DFT results

[r2SCAN, of the electrons alone, at long wavelengths] βII-ZnLi2SiO4: birefringence Δn = 0.067, optical index n = 1.692
[r2SCAN+rVV10] Tl3HgRh [C2/m]: magnetic moment per atom = 0.0 Bohr magnetons per atom
[hybrid DFT (HSE06)] SnCdK2O4 [C2]: calculated band gap = 3.2 eV
[DFT (r2SCAN)] ordered InSb0.125As0.875 [F-43m] (remark: without scattering by electrons): phononic thermal conductivity κph parallel to the crystallographic a axis at 300 K from the BTE at the r2SCAN level = 16.50 W m-1 K-1, component of the lattice thermal conductivity tensor along b at 300 K (DFT-r2SCAN, BTE) = 16.50 W m-1 K-1, phonon thermal conductivity along the c axis at 300 K from r2SCAN Boltzmann transport calculations = 16.50 W m-1 K-1, lattice contribution to the thermal conductivity at 300 K (directional average, single isotope per element, r2SCAN + BTE) = 16.54 W m-1 K-1, lattice thermal conductivity along the most conductive direction at 300 K (BTE, r2SCAN) = 16.50 W m-1 K-1
[r2SCAN+rVV10] BeCd3S4 [Pmn2_1]: shear modulus G = 23 GPa, Young's modulus E = 63 GPa
[strained cells' stresses (r2SCAN+rVV10)] ordered In0.5Al0.5Sb [P-4m2], temperature: 600, carriers: electrons, doping: 19: longitudinal modulus used as AMSET input = 87 GPa
[DFT (r2SCAN)] Ho4RhTl [F-43m] (remark: 4f levels left out): calculated band gap = 0.0 eV
[DFT (r2SCAN)] ZnMn3C [Pm-3m]: bulk modulus = 121 GPa
[DFT (r2SCAN)] Ac6OsO12 [R-3]: average volume per atom = 18 Å3/atom
[DFT (r2SCAN)] Pt2Tl2O7 [Fd-3m]: density = 11.43 g/cm^3, energy relative to the most stable decomposition products = -155 meV atom⁻¹, atomization energy per atom = 4.04 eV per atom
[Meep, on r2SCAN+U with the gap of HSE06] gamma-Ni2SiO4: polarization extinction ratio (PER) of the wire grid at 193 nm = 13.7 dB, 193 nm transmittance as a wire-grid polarizer = 47 %
[hybrid DFT (HSE06)] Sc2CaO4 [Cmce]: calculated smallest direct gap = 4.99 eV, density = 3.19 g/cm^3, energy relative to the most stable decomposition products = 216 meV atom⁻¹ [experiment: Sc2CaO4 (Pnma): density 3.89 g/cm³]